Calculated properties

Compound, Space group, Theory, Result
RaVF6, C2/m, r2SCAN+U, mean Bader effective charge Q_B of Ra 1.82 e; mean Bader effective charge Q_B of V 2.44 e; mean Bader effective charge Q_B of F -0.71 e
B2 CoGa, Pm-3m, r²SCAN, mean Bader effective charge Q_B of Co -0.33 e; mean Bader effective charge Q_B of Ga 0.33 e
KEuGeS4, P2_1, r2SCAN+rVV10, mean Bader effective charge Q_B of K 0.85 e; mean Bader effective charge Q_B of Eu 1.79 e; mean Bader effective charge Q_B of Ge 1.40 e; mean Bader effective charge Q_B of S -1.01 e
ScMg16Al12, I-43m, r²SCAN, mean Bader effective charge Q_B of Sc 1.34 e; mean Bader effective charge Q_B of Mg 1.37 e; mean Bader effective charge Q_B of Al -1.94 e
Sr2InO3F, P4/nmm, r²SCAN, mean Bader effective charge Q_B of Sr 1.62 e; mean Bader effective charge Q_B of In 1.92 e; mean Bader effective charge Q_B of O -1.43 e; mean Bader effective charge Q_B of F -0.88 e
Pd3AuBi8, R-3, r2SCAN+rVV10, mean Bader effective charge Q_B of Pd -0.54 e; mean Bader effective charge Q_B of Au -0.69 e; mean Bader effective charge Q_B of Bi 0.29 e
V6Ga2P, P-62m, r²SCAN, mean Bader effective charge Q_B of V 0.68 e; mean Bader effective charge Q_B of Ga -1.08 e; mean Bader effective charge Q_B of P -1.90 e
CaYGa2, P4/mmm, r²SCAN, mean Bader effective charge Q_B of Ca 1.30 e; mean Bader effective charge Q_B of Y 1.46 e; mean Bader effective charge Q_B of Ga -1.38 e
NaCdPO4, Pnma, r²SCAN, mean Bader effective charge Q_B of Na 0.89 e; mean Bader effective charge Q_B of Cd 1.43 e; mean Bader effective charge Q_B of P 3.85 e; mean Bader effective charge Q_B of O -1.54 e
K3MgIn3Cl8, R-3m, r2SCAN+rVV10, mean Bader effective charge Q_B of K 0.85 e; mean Bader effective charge Q_B of Mg 1.74 e; mean Bader effective charge Q_B of In 0.78 e; mean Bader effective charge Q_B of Cl -0.83 e
Sr2CaPt4Ga3, P-4m2, r²SCAN, mean Bader effective charge Q_B of Sr 1.43 e; mean Bader effective charge Q_B of Ca 1.30 e; mean Bader effective charge Q_B of Pt -1.28 e; mean Bader effective charge Q_B of Ga 0.32 e
WO3, Pbcn, r²SCAN, mean Bader effective charge Q_B of W 3.19 e; mean Bader effective charge Q_B of O -1.06 e
V3Ru2Ga2, R-3m, r²SCAN, mean Bader effective charge Q_B of V 0.76 e; mean Bader effective charge Q_B of Ru -1.07 e; mean Bader effective charge Q_B of Ga -0.06 e
Sr3Au5, Cmcm, r²SCAN, mean Bader effective charge Q_B of Sr 1.43 e; mean Bader effective charge Q_B of Au -0.86 e
La4AuBr5, C2/m, r2SCAN+rVV10, mean Bader effective charge Q_B of La 1.57 e; mean Bader effective charge Q_B of Au -2.31 e; mean Bader effective charge Q_B of Br -0.80 e
Sr3Pd2Ag2Ge4, Immm, r²SCAN, mean Bader effective charge Q_B of Sr 1.42 e; mean Bader effective charge Q_B of Pd -0.62 e; mean Bader effective charge Q_B of Ag -0.61 e; mean Bader effective charge Q_B of Ge -0.45 e
GaAlS3, P2_1/m, r2SCAN+rVV10, mean Bader effective charge Q_B of Ga 1.33 e; mean Bader effective charge Q_B of Al 2.35 e; mean Bader effective charge Q_B of S -1.23 e
La6IrGe2, P-62m, r²SCAN, mean Bader effective charge Q_B of La 1.03 e; mean Bader effective charge Q_B of Ir -2.38 e; mean Bader effective charge Q_B of Ge -1.91 e
HfZr2Mn8Al, P3m1, r²SCAN, mean Bader effective charge Q_B of Hf 1.18 e; mean Bader effective charge Q_B of Zr 1.19 e; mean Bader effective charge Q_B of Mn -0.48 e; mean Bader effective charge Q_B of Al 0.29 e
Ca2MnRhO6, C2/m, r2SCAN+U, mean Bader effective charge Q_B of Ca 1.61 e; mean Bader effective charge Q_B of Mn 2.00 e; mean Bader effective charge Q_B of Rh 1.63 e; mean Bader effective charge Q_B of O -1.14 e
HfTi5C3, C2/m, r²SCAN, mean Bader effective charge Q_B of Hf 1.11 e; mean Bader effective charge Q_B of Ti 1.23 e; mean Bader effective charge Q_B of C -2.42 e
C7H5CuN5O3, P-1, r2SCAN+rVV10, mean Bader effective charge Q_B of Cu 1.24 e; mean Bader effective charge Q_B of C 1.09 e; mean Bader effective charge Q_B of O -1.23 e; mean Bader effective charge Q_B of N -1.39 e; mean Bader effective charge Q_B of H 0.35 e
Y3Ga2Sn3, Cmcm, r²SCAN, mean Bader effective charge Q_B of Y 1.55 e; mean Bader effective charge Q_B of Ga -0.79 e; mean Bader effective charge Q_B of Sn -1.02 e
SrAuSn3, Cmmm, r²SCAN, mean Bader effective charge Q_B of Sr 1.42 e; mean Bader effective charge Q_B of Au -1.10 e; mean Bader effective charge Q_B of Sn -0.10 e